Simulation summary

With G0W0@ωB97X-D3(BJ)//ωB97X-D3(BJ), we obtain for gaseous NiCl2(SMe2) (name: dichloro(dimethyl sulfide)nickel) (remark: not checked against measurements) a binding energy of the occupied level numbered 31 from the HOMO, degenerate sets counted once of 23.9 eV and a binding energy of the occupied level numbered 32 from the HOMO, degenerate sets counted once of 26.4 eV.